Simulation summary

Q: What does PBE0-D3(BJ)//ωB97X-D3(BJ) give for the polar dissociation of an isolated GeHBr3 molecule to GeHBr2⁺ and Br⁻ by electron impact (remark: not checked against measurements)?
A: The thermodynamic energy threshold E_thr at 0 K is 7.95 eV.

Task: estimate the ωB97M-V//ωB97X-D3(BJ) result for the gas-phase dissociation WF5(NHtBu)⁺ → WF5 + NHtBu⁺ (rearranged) (remark: not checked against measurements; the ion is at best metastable).
Answer: dissociation energy (T = 0 K) -1.28 eV

Q: What does ωB97M-V//ωB97X-D3(BJ) give for gaseous Ru(O)H2 (name: dihydridooxoruthenium)?
A: The cation relaxation energy (E_rearranged − E_neutral geometry) is -1.53 eV and the anion relaxation energy (E_relaxed − E_neutral geometry) is -0.45 eV.

Q: What does r2SCAN give for interstitial W in wurtzite GaN (P63mc) (in its lowest form at each charge) (remark: not checked against measurements)?
A: The relaxation volume in charge state +3 with the Fermi level at the valence band maximum is 22.2 Å^3, the relaxation volume at charge +3, Fermi level at the bottom of the conduction band is 39.3 Å^3, the dΔE_f/dε for (001) in-plane biaxial strain (positive in tension), q = +3, εF = 0 at the VBM is -514 meV/%, the strain derivative of the defect formation energy for uniaxial stress along [100] (tensile strain positive), charge state +3, EF at the VBM, minimum over defect orientations is -188 meV/% and the upper limit over orientations of the formation energy vs. tensile strain slope, uniaxial stress along [100], charge +3, Fermi energy at the valence band edge is -166 meV/%.

Q: What does HSE06 give for interstitial H in 2H-WSe2 (P63/mmc) (remark: not checked against measurements)?
A: The E(+/0) - E_VBM is 1.12 eV and the E_CBM - E(+/0) is 0.40 eV.

Q: What does dielectric-dependent range-separated hybrid r2SCAN give for interstitial Si inside the layer in free-standing monolayer 2H-MoTe2 (remark: a charge is only barely stable)?
A: The charge state with the lowest formation energy at midgap EF is 0.00 e, the stable charge state, max. is 1 e and the minimum stable defect charge q_min is -1 e.

Task: estimate the ωB97M-V//r2SCAN+rVV10 result for HCOOH adsorbed on amorphous SiO2 film surface with an areal OH density of 4.1/nm² (cell footprint 1.45 nm²) (remark: not checked against measurements; one patch of a glass that a learned potential made; the slab has a lower form).
Answer: energy change on adsorption of the intact molecule (negative if bound) -0.86 eV

Q: What does RPBE//PBE0-D3(BJ) give for the gas-phase reaction SiCl3N(C(CH3)(NCH(CH3)2))(CH(CH3)2) → SiCl3NHCH(CH3)2 + CH3CH(CH3)NCCH2 (remark: not checked against measurements)?
A: The enthalpy change for the reaction at 298 K is 57.7 kJ/mol.

Task: estimate the CCSD(T)//ωB97X-D3(BJ) result for the gas-phase oxidative addition Rh(MeCp) + HI → RhH(MeCp)I (remark: the same calculation in ωB97M-V missed its lab check on transition metals' reaction enthalpies).
Answer: molar reaction enthalpy ΔrH at T = 298 K -267.5 kJ/mol

Q: What does HSE06-D3//r2SCAN+rVV10 give for HfCl4 adsorbed on fluorinated α-Al2O3(1-102), with 8.2 terminal F and 8.2 bridging F per nm² (coverage 0.82 per nm², reacted: split into HfCl3 (on F) and Cl (on Al), 1 Hf-Cl bond opened) (remark: not checked against measurements; the surface is metastable, as it has a lower form; other products may be lower)?
A: The reactive adsorption energy from the gas (negative if exothermic) is -2.21 eV.

Task: estimate the r2SCAN+rVV10//rev-vdW-DF2 result for the surface reaction Mo(NH3)F3(ads) → MoF3(ads) + NH3(ads) on Mo/N-terminated β-Mo2N(001) (remark: this method puts whole depositions too far uphill; the program warned about an electronic state).
Answer: energy change of the surface reaction, each species adsorbed on its own -0.05 eV

Task: estimate the r2SCAN-D4//ωB97X-D3(BJ) result for the gas-phase DEA reaction SiOBr2 + e⁻ → SiOBr⁻ + Br (remark: not checked against measurements).
Answer: thermodynamic energy threshold E_thr at 0 K 0.49 eV

Q: What does RPBE//r2SCAN+rVV10 give for an inhibitor layer of acetic acid (bound by AcOH → C2H3O2* + H*) on bare C54 TiSi2(001) surface (cell footprint 1.57 nm²) (remark: r2SCAN+rVV10 missed its lab check on layers' densities and losses; the slab has a lower form)?
A: The differential adsorption reaction energy per molecule, 0 → 0.6 molecules/nm² (negative = exothermic) is -1.09 eV, the differential adsorption reaction energy per molecule, 0.6 → 1.3 molecules/nm² (negative = exothermic) is -0.94 eV, the differential adsorption reaction energy per molecule, 1.3 → 1.9 molecules/nm² (negative = exothermic) is -1.27 eV, the differential adsorption reaction energy per molecule, 1.9 → 2.6 molecules/nm² (negative = exothermic) is -0.32 eV, the differential adsorption reaction energy per molecule, 2.6 → 3.2 molecules/nm² (negative = exothermic) is -0.76 eV and the differential adsorption reaction energy per molecule, 3.2 → 3.8 molecules/nm² (negative = exothermic) is 0.19 eV.

Q: What does RPBE at r2SCAN's lattice give for a nearest-neighbor N_O–Vac_O pair in monoclinic hafnium oxide (P2_1/c) (charge +3, at a 3-fold site of O, C1 symmetry, atom: the defect's N, with 1 O and 3 Hf as neighbours)?
A: The Einstein wavenumber ν̃_E in the stiffest direction with the remaining atoms held fixed is 656 cm⁻¹.

Q: What does r2SCAN+rVV10 give for Mg-doped tetragonal (P42/nmc) ZrO2 with Mg on 3.12% of cation sites and compensating vacancies on 1.56% of O sites (film constrained in plane to the (111) net of the polar phase, biaxially strained by +1%, own lowest-energy orientation, alloy modeled by one Zr31MgO63 SQS)?
A: The mass per unit volume is 5.918 g/cm^3 and the effective phonon frequency of the polar modes is 201 cm⁻¹.

Task: estimate the ωB97X-D3(BJ) result for gaseous LiMe⁻ (doublet, anion of: methyllithium) (remark: more diffuse functions might bind the anion more).
Answer: stockholder (Hirshfeld) charge on Li -0.36 e, Hirshfeld partial charge on the methyl (Me) ligand -0.63 e, Hirshfeld atomic spin population of lithium 0.96 and Hirshfeld spin population on CH₃ 0.04

Task: estimate the optB88-vdW//r2SCAN+rVV10 result for the reaction HfCpCl3 → C5H4Cl3Hf* + H* (by C-H scission; HfCpCl3 = trichloro(cyclopentadienyl)hafnium) at a full inhibitor layer of (dimethylamino)trimethylsilane (bound by SiMe3(NMe2) → SiC5H14N* + ½ H2; 1.9 per nm²) on bare (0001) face of ruthenium (cell footprint 1.57 nm²) (remark: not checked against measurements; the inhibitors move aside, over an unknown barrier; the top may be a constrained point on the way into the layer).
Answer: transition-state energy relative to the separated reactants -0.08 eV and change in transition-state energy due to the inhibitor (inhibited − uninhibited, most favorable site on each) 1.65 eV

Q: What does transition-state theory on r2SCAN+rVV10 give for HfCl4 adsorbed on a full inhibitor layer of butanethiol (bound by BuSH + OH* → C4H9S* + H2O; 3.1 per nm²), less one molecule per cell, on amorphous Ta2O5 with 4.7 OH per nm² (1.27 nm² cell, gas at 10 Pa) (remark: not checked against measurements; one patch of a glass that a learned potential made; the slab has a lower form; with estimated vibrations)?
A: The log10(equilibrium coverage) of the molecularly adsorbed species at 250 °C, as a fraction of sites and with reactions neglected is 0.0.

Task: estimate the transition-state theory on optB88-vdW//r2SCAN+rVV10 result for the reaction BuSH → SBu* + H* (by S-H scission, opening one of the surface's Si-N bonds; BuSH = butanethiol) on amorphous Si2N2O surface terminated with 1.7 NH2, 3.4 OH and 3.4 NH groups per nm² (at a gas pressure of 10 Pa, in a 1.18 nm² simulation cell) (remark: r2SCAN+rVV10 missed its lab check on sticking probabilities; its edge-sharing tetrahedra may be unusually reactive; one patch of a glass that a learned potential made; the product can fall back, so it assumes a further step that takes 1 s; the slab has a lower form; with estimated vibrations).
Answer: log10 of the net turnover frequency in s⁻¹ at 150 °C, neglecting competing reactions -10.2, log10 of the net turnover frequency in s⁻¹ at 250 °C, neglecting competing reactions -8.5, log10 of the net turnover frequency in s⁻¹ at 350 °C, neglecting competing reactions -7.9 and log10 of the net turnover frequency in s⁻¹ at 450 °C, neglecting competing reactions -8.7

Q: What does rev-vdW-DF2 give for the sublimation of solid Al2Br6 to gaseous Al2Br6 (molecular crystal, space group P21/c, Z = 2 in the primitive cell) (remark: this method missed its lab check on differences between like compounds; this functional's sublimation energies depend on the pseudopotentials)?
A: The static energy of sublimation ΔE_sub, phonons and molecular vibrations excluded is 97.2 kJ/mol, the Δ_subH at 298 K is 92.3 kJ/mol, the cohesive energy of the crystal relative to unrelaxed molecules is 97.8 kJ/mol and the monomer relaxation energy E(optimized) − E(crystal geometry) is -0.6 kJ/mol.

Task: estimate the scalar-relativistic LDA result for an isolated pair of neutral He and Te atoms (lowest electronic state found, head-on collision, by centre-of-mass energy) (remark: not checked against measurements).
Answer: distance of closest approach at 1 eV 1.802 Å, distance of closest approach at 3 eV 1.422 Å, distance of closest approach at 10 eV 1.157 Å, distance of closest approach at 30 eV 0.929 Å, distance of closest approach at 100 eV 0.680 Å and distance of closest approach at 300 eV 0.4642 Å

Task: estimate the scalar-relativistic r2SCAN result for a pair of neutral P and I atoms in vacuum (energetically most favorable electronic state identified).
Answer: ΔE from the lowest to the next-lowest electronic configuration found at R = 0.7 Å 0.04 eV, ΔE from the lowest to the next-lowest electronic configuration found at R = 0.8 Å 0.37 eV and ΔE from the lowest to the next-lowest electronic configuration found at R = 0.9 Å 0.85 eV

Q: What does r2SCAN give for an In atom (bonded to 6 O; 3.59 Å from the defect) at interstitial H (charge -1; as H on metal; nearest metals Zn at 1.7 Å, Ga at 1.9 Å, Zn at 2.6 Å, Ga at 2.9 Å and In at 3.0 Å) in amorphous In-Ga-Zn-O (In:Ga:Zn = 1:2:1) (remark: not checked against measurements; a learned potential made the glass; usually not the lowest form at this charge; includes a lasting rearrangement of the glass; without the cell's charged background, about 0.2 eV higher per unit of positive charge; with the core hole its sign may differ)?
A: The initial-state In 1s core-level binding energy shift relative to the In average in the defect-free film is -1.17 eV and the initial-state In 1s core-level binding energy shift relative to the same atom in the defect-free structure is -0.65 eV.

Task: estimate the B2GP-PLYP-D3(BJ)//ωB97X-D3(BJ) result for the gas-phase dissociative ionization e⁻ + SiH3O → SiH3 + O⁺ + 2 e⁻ (parent molecule: siloxy radical) (remark: not checked against measurements).
Answer: thermodynamic energy threshold E_thr at 0 K 18.14 eV